Calculated properties

DFT-PBE gives a two-dimensional (2D) nanosheet of GaAlSeS a mean nearest-neighbour (NN) spacing of 2.391 Å, a thickness excluding van der Waals radii of 4.775 Å, a cell parameter a of 3.708 Å, a unit cell dimension b of 6.429 Å, an avg. distance from Al to its 4 NNs of 2.413 Å and an avg. distance from Ga to its 4 NNs of 2.486 Å. DFT-PBEsol gives the (100) facet of Mn2Sb (manganese antimonide) (#129) (9.7 Å film) (remark: not the ground state; doubtful: the cells may differ in a second way, such as a distortion that only some of them made, so their differences needn't come from the stated change) a mean nearest-neighbour (NN) spacing of 2.506 Å, a film thickness measured between the outermost atomic centers of 7.870 Å and a min. internuclear distance of 2.350 Å. PBE+D3(BJ) predicts that a two-dimensional (2D) nanosheet of Sn2S3Se (#8) (2 layers) has a mean nearest-neighbour (NN) spacing of 2.604 Å, a thickness excluding van der Waals radii of 9.004 Å and an average interlayer spacing of 5.890 Å. DFT-PBEsol gives the (010) facet of Pt-Cu-Sn compound PtCuSn2 (#58) (3.5 Å film) a mean nearest-neighbour (NN) spacing of 2.605 Å, a film thickness measured between the outermost atomic centers of 1.792 Å and a min. internuclear distance of 2.605 Å. DFT-PBEsol predicts that the (11-20) surface of CuPt-ordered In2AsSb (R3m) (6.7 Å film) has a mean nearest-neighbour (NN) spacing of 2.682 Å, a film thickness measured between the outermost atomic centers of 5.198 Å and a min. internuclear distance of 2.614 Å. DFT-PBEsol predicts that the (11-20) facet of InGaAlN3 (indium gallium aluminum nitride) (#156) (6.5 Å film) has a mean nearest-neighbour (NN) spacing of 1.894 Å, a film thickness measured between the outermost atomic centers of 5.389 Å and a min. internuclear distance of 1.808 Å. DFT-PBEsol predicts that the (11-20) facet of CdSnAs2 (cadmium tin arsenide) (#166) (6.0 Å film) has a mean nearest-neighbour (NN) spacing of 2.684 Å, a film thickness measured between the outermost atomic centers of 4.101 Å and a min. internuclear distance of 2.646 Å. PBE+D3(BJ) predicts that a two-dimensional (2D) nanosheet of AuInSe2 (gold indium selenide) (#160) (3 layers) has a mean nearest-neighbour (NN) spacing of 2.581 Å, a thickness excluding van der Waals radii of 17.38 Å and an average interlayer spacing of 6.835 Å. DFT-r2SCAN predicts that the (11-20) facet of Ga2Al3Sb5 (gallium aluminum antimonide) (#8) (6.5 Å film) has a mean nearest-neighbour (NN) spacing of 2.659 Å, a film thickness measured between the outermost atomic centers of 4.886 Å and a min. internuclear distance of 2.641 Å. DFT-r2SCAN gives the (10-10) surface of AuInO2 (R-3m) (3.8 Å film) a mean nearest-neighbour (NN) spacing of 2.022 Å, a film thickness measured between the outermost atomic centers of 2.790 Å and a min. internuclear distance of 1.924 Å. PBE+D3(BJ) predicts that a two-dimensional (2D) nanosheet of O1-CoO2 (#164) (1 layer) has a mean nearest-neighbour (NN) spacing of 1.878 Å, a thickness excluding van der Waals radii of 1.889 Å and a cell parameter a of 2.812 Å. DFT-PBE predicts that the (11-20) surface of Bi2Te3-type In2Te3 (R-3m) (8.6 Å film) has a mean nearest-neighbour (NN) spacing of 2.835 Å, a film thickness measured between the outermost atomic centers of 7.769 Å and a min. internuclear distance of 2.770 Å.